Calculated properties

Task: estimate the RPBE on r²SCAN+rVV10 geometries result for a shorted capacitor of polar (Pca21) Hf0.5Zr0.5O2 (001) between Ta-ended TaN(111) electrodes (8 cation planes thick, ordered alloy, rock-salt TaN strained to fit the film, abrupt single-domain model, polarization counted from cubic fluorite, with 1/2 F added for each outermost cation at its top interface, polarized toward the top interface) (remark: not checked against measurements; an electrode reconstructed; an electrode reconstructed in the reference capacitor; includes any change in the interface's reconstruction).
Answer: energy change from the stoichiometric interface (relative to F2 at 0 K, uncorrected) -3.51 eV per F added